Computed values

Task: estimate the MGGAC result for ferroelectric lithium metaniobate (+1.2% shear strain between [0001] and [1-100]).
Answer: computed minimum direct energy gap 4.168 eV
Experimentally, unstrained LiNbO3 (R3c) has a smallest direct gap of 3.8 eV (single crystal, optical absorption).

Task: estimate the HSE result for monoclinic Rb2TlInO4 [P2/m] (+1% biaxial strain in the (010) plane).
Answer: computed minimum direct energy gap 2.613 eV

Q: What does HSE give for rhombohedral K2TlAsCl6 [R3] (remark: doubtful: the cell may not be fully relaxed)?
A: The computed minimum direct energy gap is 3.115 eV.

Q: What does DD-r2SCANH give for BeCd3S2Se2 [R3m]?
A: The computed minimum direct energy gap is 2.313 eV.